DFT results

We ran r2SCAN on HSE06 geometries on the Ge_Si–Al_Si complex in 4H-SiC (4H polytype, charge 0, spin 1/2, on the hexagonal site of Si and the hexagonal site of Si, about C1 symmetry, nucleus: C with 3 Si at 1.88 Å and 1 Ge at 1.98 Å, 6.3 Å from the atom with the most spin) (remark: probably depends on the cell's size; in a test radical the isotropic part was over 25% off the all-electron value) and found that its isotropic HFCC for ¹³C is 10.2 MHz and its ¹³C anisotropic hyperfine parameter b (A∥ = a + 2b) is 7.25 MHz. When Ni on C's site in C [Fd-3m] (charge -2, spin 1, about C3v symmetry, nucleus: C with 3 C at 1.48 to 1.50 Å and 1 Ni at 1.78 Å, 1.78 Å from the atom with the most spin, mean of 3 alike) is calculated with HSE06, the isotropic HFCC for ¹³C is 12.3 MHz, the ¹³C anisotropic hyperfine parameter b (A∥ = a + 2b) is 10.1 MHz, the Voronoi atomic spin population ρ is 0.149 electrons, the Ns↑ − Ns↓ in the atom's PAW sphere is 0.006 electrons and the p-orbital spin population in the atom's PAW sphere is 0.093 electrons.